First-principles data

Calculations on Ti2VAl3 (Cmmm) with r2SCAN yield a Ti 3d PDOS per atom integrated over occupied states of 3.0, a barycentre of the filled part of the Ti 3d band referenced to the Fermi energy of -1.51 eV, a V 3d PDOS per atom integrated over occupied states of 3.9, a barycentre of the filled part of the V 3d band referenced to the Fermi energy of -1.62 eV, an Al 3p PDOS per atom integrated over occupied states of 2.4 and a barycentre of the filled part of the Al 3p band referenced to the Fermi energy of -3.22 eV.
With r2SCAN, we obtain for LaIrPdAs2 (P4/nmm) a Pd 4d PDOS per atom integrated over occupied states of 9.3, a barycentre of the filled part of the Pd 4d band referenced to the Fermi energy of -3.08 eV, an As 4s PDOS per atom integrated over occupied states of 1.5, a barycentre of the filled part of the As 4s band referenced to the Fermi energy of -11.81 eV, an As 4p PDOS per atom integrated over occupied states of 3.5 and a barycentre of the filled part of the As 4p band referenced to the Fermi energy of -4.14 eV.
With r2SCAN, we obtain for TbNi2B2C (I4/mmm) a C 2p PDOS per atom integrated over occupied states of 3.3 and a barycentre of the filled part of the C 2p band referenced to the Fermi energy of -5.03 eV.
With r2SCAN+rVV10, we obtain for C12H12Cl2GaN (P2_1) a Ga 4p PDOS per atom integrated over occupied states of 1.0, a VBM-referenced center of mass of the occupied Ga 4p partial DOS of -3.03 eV, a C 2p PDOS per atom integrated over occupied states of 2.9, a VBM-referenced center of mass of the occupied C 2p partial DOS of -4.59 eV, a Cl 3p PDOS per atom integrated over occupied states of 5.4 and a VBM-referenced center of mass of the occupied Cl 3p partial DOS of -2.19 eV.
Calculations on Na2BeSe2 (Ibam) with r2SCAN yield a Se 4p PDOS per atom integrated over occupied states of 4.9 and a VBM-referenced center of mass of the occupied Se 4p partial DOS of -1.63 eV.
Calculations on MgHfCu2 (Fm-3m) with r2SCAN yield a Hf 5d PDOS per atom integrated over occupied states of 3.7, a barycentre of the filled part of the Hf 5d band referenced to the Fermi energy of -2.12 eV, a Cu 3d PDOS per atom integrated over occupied states of 9.7 and a barycentre of the filled part of the Cu 3d band referenced to the Fermi energy of -3.37 eV.
Calculations on Ni6SnAs (P4/mmm) with r2SCAN yield a Ni 3d PDOS per atom integrated over occupied states of 8.9, a barycentre of the filled part of the Ni 3d band referenced to the Fermi energy of -2.08 eV, a Sn 5s PDOS per atom integrated over occupied states of 1.5, a barycentre of the filled part of the Sn 5s band referenced to the Fermi energy of -8.93 eV, a Sn 5p PDOS per atom integrated over occupied states of 2.9 and a barycentre of the filled part of the Sn 5p band referenced to the Fermi energy of -4.87 eV.
Calculations on Ca2Mg3Ga4 (Cmce) with r2SCAN yield a Ga 4s PDOS per atom integrated over occupied states of 1.5, a barycentre of the filled part of the Ga 4s band referenced to the Fermi energy of -6.15 eV, a Ga 4p PDOS per atom integrated over occupied states of 3.0 and a barycentre of the filled part of the Ga 4p band referenced to the Fermi energy of -2.42 eV.
With r2SCAN, we obtain for Pd9SnBi2 (P4/mmm) a Bi 6s PDOS per atom integrated over occupied states of 1.7, a barycentre of the filled part of the Bi 6s band referenced to the Fermi energy of -11.52 eV, a Bi 6p PDOS per atom integrated over occupied states of 3.0 and a barycentre of the filled part of the Bi 6p band referenced to the Fermi energy of -4.74 eV.
With r2SCAN, we obtain for PaFeSi (Cmcm) a Pa 6d PDOS per atom integrated over occupied states of 3.3, a barycentre of the filled part of the Pa 6d band referenced to the Fermi energy of -3.13 eV, a Pa 5f PDOS per atom integrated over occupied states of 1.7, a barycentre of the filled part of the Pa 5f band referenced to the Fermi energy of -1.55 eV, a Fe 3d PDOS per atom integrated over occupied states of 6.9 and a barycentre of the filled part of the Fe 3d band referenced to the Fermi energy of -2.15 eV.
Calculations on kiddcreekite (Cu6SnWS8) with r2SCAN yield a S 3p PDOS per atom integrated over occupied states of 4.7 and a VBM-referenced center of mass of the occupied S 3p partial DOS of -4.11 eV.
With r2SCAN, we obtain for Rb3K(SeO3)2 (P-3m1) an O 2p PDOS per atom integrated over occupied states of 5.0 and a VBM-referenced center of mass of the occupied O 2p partial DOS of -1.94 eV.